DFT (r2SCAN) predicts that the (112) surface of V3B4 (Immm) (ending in B over VB) has a γ_surf of 3.05 J m⁻². DFT (r2SCAN) predicts that the (11-20) surface of LaInO3 (P63cm) (ending in InO2 over La2O2) has a γ_surf of 0.78 J m⁻². DFT (r2SCAN) predicts that a (100)-oriented surface of double perovskite barium magnesium tungstate (Fm-3m) (top layer a half-occupied layer of Ba, then O) has a γ_surf of 1.29 J m⁻². DFT (r2SCAN) gives a (10-11)-oriented surface of KPO2NH (R-3) (top layer O (out of O2N), then H, PNH, ON (out of O2N) and O) a γ_surf of 0.44 J m⁻². r²SCAN+U gives a (100)-oriented surface of Ni3Ca2O8 (C2/m) (top layer Ca, then 4 O) a γ_surf of 1.15 J m⁻². DFT (r2SCAN) gives a (01-12)-oriented surface of Bi2CaBa3O9 (P-3m1) (top layer a half-occupied layer of O, then BaBi) a γ_surf of 0.80 J m⁻². DFT (r2SCAN) predicts that a (011)-oriented surface of La6Si7Br3 (Pmmn) (top layer Br, then Si) has a γ_surf of 0.67 J m⁻². r²SCAN+rVV10 predicts that the (001) surface of PbSnS3 (Pnma) (ending in S over Pb) has a γ_surf of 0.31 J m⁻². DFT (r2SCAN) predicts that a (10-10)-oriented surface of InTi2N (P63/mmc) (top layer a half-occupied layer of N, then Ti2In) has a γ_surf of 1.89 J m⁻². DFT (r2SCAN) predicts that a (210)-oriented surface of NaCl-type potassium hydride (top layer a half-occupied layer of KH, then KH) has a γ_surf of 0.27 J m⁻². DFT (r2SCAN) gives the (110) surface of CaFe4Al8 (I4/mmm) (ending in half a plane of CaFe2 over 2 Al) a γ_surf of 1.84 J m⁻². r²SCAN+rVV10 predicts that the (101) surface of Sr2Sb (I4/mmm) (ending in half a plane of Sr over Sr and Sb) has a γ_surf of 0.61 J m⁻². DFT (r2SCAN) gives a (201)-oriented surface of cesium tetrafluoroantimonate(III) (Pbam) (top layer a half-occupied layer of F, then F) a γ_surf of 0.16 J m⁻². DFT (r2SCAN) gives a (201)-oriented surface of Sc4BS3 (Cmmm) (top layer Sc, then Sc2BS3) a γ_surf of 0.83 J m⁻². DFT (r2SCAN) gives a (11-1)-oriented surface of Gd4B3C4 (P2/m) (top layer GdBC, then Gd2BC2) a γ_surf of 1.09 J m⁻². DFT (r2SCAN) gives the (010) surface of ScO (Pmmn) (ending in half a plane of ScO over O) a γ_surf of 1.22 J m⁻². DFT (r2SCAN) predicts that the (110) surface of CeRh3B (Pm-3m) (ending in half a plane of Rh over CeRhB) has a γ_surf of 1.90 J m⁻². DFT (r2SCAN) predicts that a (20-1)-oriented surface of Fe2Ca2Si2C (C2/m) (top layer Si, then Fe) has a γ_surf of 1.64 J m⁻². r²SCAN+rVV10 gives a (100)-oriented surface of C3H8Cl5N2NaO2Os (P-1) (top layer H, then H, C (out of CHN), N (out of HNClO), Cl, C, HClO (out of HNClO), H, HN (out of CHN), C, NaOs and H) a γ_surf of 0.22 J m⁻². DFT (r2SCAN) gives a (110)-oriented surface of RhNi4Nb (F-43m) (top layer a half-occupied layer of Ni, then NbNi2Rh) a γ_surf of 2.60 J m⁻². DFT (r2SCAN) gives a (110)-oriented surface of PtNi7 (Fm-3m) (top layer a half-occupied layer of Ni, then Ni3Pt) a γ_surf of 2.37 J m⁻². r²SCAN+rVV10 predicts that a (010)-oriented surface of C6H4Cl3CsN2O3 (P21/m) (top layer O, then H) has a γ_surf of 0.19 J m⁻². DFT (r2SCAN) gives a (110)-oriented surface of aluminium sulphide (I41/amd) (top layer a half-occupied layer of Al, then Al3S6) a γ_surf of 0.36 J m⁻². DFT (r2SCAN) gives a (010)-oriented surface of rubidium hydroxide (Cmc21) (top layer H, then O) a γ_surf of 0.12 J m⁻².